* alpha-Si3N4, Ta interstitial defect (Ta_i): HSE06 shortest Ta–N bond length, q = +3 2.32 angstrom, shortest Ta–N bond length, q = +2 2.32 angstrom, shortest Ta–N bond length, q = +1 2.36 angstrom, shortest Ta–N bond length, q = -1 2.35 angstrom, shortest Ta–N bond length, q = -2 2.16 angstrom, shortest Ta–N bond length, q = -3 2.11 angstrom
* ScAl7N8 (space group Cm), Ta on Sc's site, an ordered alloy: r2SCAN shortest Ta–N bond length, q = 0 2.04 angstrom, off-center displacement of Ta (charge state 0) 0.26 angstrom, shortest Ta–N bond length, q = -1 1.94 angstrom, off-center displacement of Ta (charge state -1) 0.30 angstrom